DFT results

According to HISS, C on Si's site next to interstitial H in α-quartz SiO2 (P3221) (net spin 0 μB at charge +1 and 1 μB at charge 0, in a metastable form at charge +1) (remark: it has rearranged away from the named sites; one charge is never the lowest (negative U); one vibration describes it poorly; such values missed their lab check) has a dimensionless Huang–Rhys coupling constant S for the defect relaxing in charge state +1 from its charge 0 geometry of 41, an effective phonon energy ħΩ in charge state +1, along the +1/0 configuration coordinate of 67 meV, a dimensionless Huang–Rhys coupling constant S for the defect relaxing in charge state 0 from its charge +1 geometry of 28, an effective phonon energy ħΩ in charge state 0, along the +1/0 configuration coordinate of 72 meV, a luminescence band width at 0 K for capture of an electron by the defect with charge +1 of 0.56 eV and an emission bandwidth at 0 K for hole capture by a center of charge 0 of 0.86 eV.
At the HSE06 level, interstitial Ni in alpha-Al2O3 (R-3c) (charge -1, spin 1/2, about C1 symmetry, nucleus: Ni with 3 O at 1.97 to 2.22 Å and 4 Al at 2.18 to 2.28 Å, part of the defect and with the most spin) (remark: not checked against measurements; this charge is never the stable one) shows a nuclear quadrupole coupling constant e²qQ/h of ⁶¹Ni of 25.2 MHz and a η of 0.52.
According to HSE06 ΔSCF, a Zr atom (bonded to 6 O at 2.03 to 2.22 Å; 3.3 Å from the defect's centre; 3.7 Å into the amorphous ZrO2 from the interface) at an O vacancy (charge -2; 4.2 Å into the amorphous ZrO2 from the interface) in a stack of non-crystalline ZrO2 layer over a non-crystalline Al2O3 underlayer (remark: atoms' shifts narrowly missed their lab check; one small model of the interface) has a Zr 3d BE shift vs. the same atom without the defect of -2.06 eV.
According to rev-vdW-DF2//r2SCAN+rVV10, the reaction Ni* + 2 HCl(g) + N2H4(g) → NiCl2(N2H4)(g) + H2(g) at the added Ni atom (originally bonded to 3 Ni) on adatom on Ni(111) (1.30 nm² surface cell) (remark: not checked against measurements) has a total reaction energy per atom removed of -0.87 eV.
At the HSE06 on r2SCAN geometries level, an O atom (bonded to 3 In and 1 Ga; 2.83 Å from the defect) at an O vacancy holding one H (charge +1; as H on metal; the missing O was bonded to 1 In and 2 Ga; nearest metals Ga at 2.0 Å, In at 2.1 Å, Ga at 3.0 Å, Ga at 3.1 Å and Ga at 3.6 Å) in amorphous indium-gallium oxide (1:5 In:Ga) (remark: such values missed their lab check; a learned potential made the glass) shows a ¹⁷O quadrupolar coupling constant C_Q of -2.77 MHz.
According to PBEsol on HSE06 geometries, vanadium at the Sn position in rutile SnO2 (charge 0, spin 1/2, about D2h symmetry, nucleus: Sn with 6 O at 2.05 to 2.08 Å, 3.17 Å from the atom with the most spin, mean of 2 alike) has a spin density integrated over the atom's Voronoi cell of 0.020 electrons.
At the HSE06-D3(BJ)//r2SCAN+rVV10 level, the reaction O-SnMe3* + H2O → O-SnMe2(OH)* + CH4 (co-reactant's ligand exchange; following O-H* + SnMe4 → O-SnMe3* + CH4; the grafted Sn is bonded to one O of the surface) on hydroxylated bixbyite In2O3(111), with 3.4 bridging OH per nm² (1.78 nm² cell) (remark: not checked against measurements) shows a binding energy before reaction (negative if bound) of -1.00 eV, a reaction energy after desorption of the gaseous product, relative to the separated reactants of -0.60 eV, a reaction energy from separated reactants to separated products, best site found of -0.98 eV, an energy of the adsorbed products relative to the separated reactants, before desorption of -0.91 eV and an energy of desorption of the gaseous product of 0.31 eV.
According to r2SCAN+rVV10, an m-HfO2 (001) slab in vacuum (P21/c, 6 cation layers) (2×1 surface cell, unpassivated surfaces, 2 Dy_Hf and 1 V_O per 53 Å² supercell, dopants in the first (outermost) cation layer) (remark: this method missed its lab check) has a Dy segregation energy relative to the film centre, negative when favourable of -1.122 eV per Dy.
According to RPBE//rev-vdW-DF2, N2O* → N2* + O* on Mo(110) precovered with 10.7 CO/nm² (surface cell area 1.12 nm²) (remark: an adsorbed state may be short-lived; the layer rearranges into a higher form than its reference, and a lower one may exist; the reactant is unbound in this method, so this means little) has a barrier height from the adsorbed reactant to the transition state of 0.10 eV.
According to HSE06-D3(BJ)//r2SCAN+rVV10, the reaction O-H* + SiH2(NEt2)2 → O-SiH2(NEt2)* + HNEt2 (first ligand exchange) on hydroxylated monoclinic-phase ZrO2(-111) slab with 2.3 on-top OH, 2.3 bridging OH and 2.3 H2O per nm² (1.33 nm² surface cell) (remark: not checked against measurements) has a binding energy before reaction (negative if bound) of -1.24 eV, a reaction energy after desorption of the gaseous product, relative to the separated reactants of -1.10 eV, a reaction energy from separated reactants to separated products, best site found of -1.45 eV, an energy of the adsorbed products relative to the separated reactants, before desorption of -1.59 eV and an energy of desorption of the gaseous product of 0.49 eV.
At the harmonic transition-state theory on RPBE//rev-vdW-DF2 level, the surface reaction Si2H6* → SiH3SiH2* + H* over Ru(10-15) at a Me-amd coverage of 2.4 per nm² (1.69 nm² cell, Me-amd: N,N'-dimethylacetamidinate) (remark: an adsorbate has partly split; an adsorbed state may be short-lived; it may split as it lands) shows a log10(k_f/s⁻¹) at 200 °C of 13.0, a log10(k_f/s⁻¹) at 300 °C of 13.1 and a log10(k_f/s⁻¹) at 400 °C of 13.1.
According to r2SCAN, ZnO (P63mc) with V on 1.39% of the Zn sites (5.9×10²⁰ cm⁻³) (periodic array of neutral dopants, at the undoped r2SCAN lattice, no spin-orbit coupling) (remark: not checked against measurements) has a percentage contribution of vanadium to the conduction band minimum (CBM) of 0.5 % and a CBM exchange splitting ΔE_ex (minority − majority) of 0.008 eV.